Computed values

cubic Nb (space group Im3̄m), interstitial O atom (Oᵢ), p(H₂O) = p(H₂) = 1 bar, assuming no compound formation
functional: RPBE on rescaled r²SCAN geometries
remark: the same calculation in r2SCAN missed its lab check on heats of solution; beyond the dilute limit, so only a formal value
log₁₀ solubility of O (O/host atomic ratio) at 100 °C: 14.8
log₁₀ solubility of O (O/host atomic ratio) at 400 °C: 7.5
log₁₀ solubility of O (O/host atomic ratio) at 800 °C: 4.3

Mo3Si (space group Pm-3n), interstitial O, under 1 bar of O2, if no compound forms
functional: DFT-r2SCAN
remark: not checked against measurements
log₁₀ solubility of O (O/host atomic ratio) at 100 °C: -12.8
log₁₀ solubility of O (O/host atomic ratio) at 400 °C: -9.1
log₁₀ solubility of O (O/host atomic ratio) at 800 °C: -7.2

tetragonal titanium aluminum nitride (TiAlN₂) (space group I4₁/amd), interstitial O atom (Oᵢ), O on the N site with the host atom pushed off it, p(O₂) = 1 bar, assuming no compound formation
functional: RPBE on rescaled r²SCAN geometries
remark: not checked against measurements
log₁₀ solubility of O (O/host atomic ratio) at 100 °C: -15.8
log₁₀ solubility of O (O/host atomic ratio) at 400 °C: -10.9
log₁₀ solubility of O (O/host atomic ratio) at 800 °C: -8.5

cubic Ru-Al compound RuAl (space group Pm3̄m), interstitial O atom (Oᵢ), p(H₂O) = p(H₂) = 1 bar, assuming no compound formation
functional: PBEsol on rescaled r²SCAN geometries
remark: not checked against measurements
log₁₀ solubility of O (O/host atomic ratio) at 100 °C: -24.7
log₁₀ solubility of O (O/host atomic ratio) at 400 °C: -14.6
log₁₀ solubility of O (O/host atomic ratio) at 800 °C: -9.7

RuSi (space group Pm-3m), interstitial O, under 1 bar of O2, if no compound forms
functional: r²SCAN+rVV10 on rescaled r²SCAN geometries
remark: not checked against measurements
log₁₀ solubility of O (O/host atomic ratio) at 100 °C: -26.3
log₁₀ solubility of O (O/host atomic ratio) at 400 °C: -16.3
log₁₀ solubility of O (O/host atomic ratio) at 800 °C: -11.6

cubic Ir-Al compound IrAl (space group Pm3̄m), interstitial O atom (Oᵢ), p(H₂O) = p(H₂) = 1 bar, assuming no compound formation
functional: DFT-r2SCAN
remark: not checked against measurements; the real crystal is probably full of vacancies, unlike this ideal one
log₁₀ solubility of O (O/host atomic ratio) at 100 °C: -47.3
log₁₀ solubility of O (O/host atomic ratio) at 400 °C: -26.9
log₁₀ solubility of O (O/host atomic ratio) at 800 °C: -17.3

cubic Pt-Al compound PtAl₂ (space group Fm3̄m), interstitial O atom (Oᵢ), p(H₂O) = p(H₂) = 1 bar, assuming no compound formation
functional: r²SCAN+rVV10 on rescaled r²SCAN geometries
remark: not checked against measurements; a lower, broken-up form of the interstitial isn't counted
log₁₀ solubility of O (O/host atomic ratio) at 100 °C: -8.4
log₁₀ solubility of O (O/host atomic ratio) at 400 °C: -5.1
log₁₀ solubility of O (O/host atomic ratio) at 800 °C: -3.4

cubic W (space group Im3̄m), interstitial O atom (Oᵢ), p(O₂) = 1 bar, compound formation neglected
functional: DFT-r2SCAN
remark: this method missed its lab check on heats of solution
log₁₀ solubility of O (O/host atomic ratio) at 100 °C: -16.6
log₁₀ solubility of O (O/host atomic ratio) at 400 °C: -11.1
log₁₀ solubility of O (O/host atomic ratio) at 800 °C: -8.5